- Al2SbAs in P-4m2, Ta on Al's site, an ordered alloy: HSE06 d_min(Ta–As), q = +2 2.49 Å, magnitude of the Ta displacement from its lattice site for defect charge +2 0.11 Å, d_min(Ta–As), q = +1 2.52 Å, magnitude of the Ta displacement from its lattice site for defect charge +1 0.18 Å, d_min(Ta–As), q = 0 2.55 Å, magnitude of the Ta displacement from its lattice site for defect charge 0 0.13 Å